Calculated properties

When a Ge-on-Ga substitution (site 3 of 3) in Al₃Ba₂Ga₄Mg (C222, #21) (1 out of 12) is calculated with DFT (r2SCAN), the substitution energy is -0.2 eV.